formula & symmetry & system & functional & remark & result \\
\hline
CsBa14GdNi16O32 & Pm, monoclinic & - & r2SCAN+U & the magnetic order is undecided & net spin moment 0.08 μB per atom \\
LaPaO4 & I41/amd & (112) surface & DFT (PBEsol) & - & E_vac − E_VBM 6.11 eV \\